DFT results

A Zn atom (bonded to 5 O at 1.94 to 2.45 Å) in amorphous Ga-Zn oxide (Ga:Zn = 1:2) (defect-free, quenched sample 1) was studied in HSE06 on r2SCAN geometries (remark: such values missed their lab check; a learned potential made the glass), where its quadrupole coupling C_Q of ⁶⁷Zn equals -14.3 MHz.

Within DD-RSH-CAM, a substitutional chromium atom in germanium (Ge) (remark: an unsure finite-size correction; unreliable, as a larger cell changes the relaxation energy greatly; this method missed its lab check on levels) is found to have a mean phonon energy (electron capture at charge 0) of 21 meV.

Within HSE06, a defect pair of a vacancy on the oxygen sublattice and a vacancy on the oxygen sublattice in sinoite (disilicon dinitride oxide) (charge +1, spin 1/2, about Cs symmetry, nucleus: Si with 3 N at 1.69 to 1.70 Å, with the most spin, mean of 2 alike) (remark: this charge is never the stable one; the isotropic part lacks core polarization) is found to have an isotropic ²⁹Si hyperfine coupling a of -153 MHz and an axial ²⁹Si hyperfine coupling b (A∥ = a + 2b) of -21.9 MHz.

gaseous POF (name: fluorooxophosphorus) was studied in ωB97X-D3(BJ), where its zero-point energy equals 0.162 eV.